Simulation summary

Crystal  Case  Theory  Remark  Result
a Si dangling bond (backed by three N) with added S near the interface of SiO2 on Si3N4  6.8 Å into the amorphous Si3N4 from interface 1  HSE06  one site in one model; the site was built around H, so may be tight; a lower structure may be missing; the passivant also bonds to other atoms; not checked against measurements  passivation reaction energy (negative if exothermic) exchanging atoms with orthorhombic S8 (Fermi level at mid-gap of amorphous Si3N4) 0.72 eV; passivation reaction energy (negative if exothermic) from H2S, releasing H2 (Fermi level at mid-gap of amorphous Si3N4) 1.15 eV
defect complex of an oxygen vacancy and an added sulfur atom near the a-SiO$_{2}$/a-InGaZnO$_{4}$ heterointerface  at a depth of 0.7 Å in amorphous InGaZnO$_{4}$ from interface 2  r2SCAN  one site in one model; a lower structure may be missing; not checked against measurements  passivation reaction energy (negative if exothermic) exchanging atoms with orthorhombic S8 (Fermi level at mid-gap of amorphous InGaZnO4) 0.79 eV; passivation reaction energy (negative if exothermic) from H2S, releasing H2 (Fermi level at mid-gap of amorphous InGaZnO4) 1.07 eV
a Si dangling bond (backed by two Si and one O) with added S near the interface of HfO2/SiO2 on Si(001)  0.6 Å into the Si from interface 1, the upper (001) face of Si against SiO2  HSE06  one site in one model; the site was built around H, so may be tight; a lower structure may be missing; not checked against measurements  passivation reaction energy (negative if exothermic) exchanging atoms with orthorhombic S8 (Fermi level at mid-gap of Si) -0.72 eV; passivation reaction energy (negative if exothermic) from H2S, releasing H2 (Fermi level at mid-gap of Si) -0.29 eV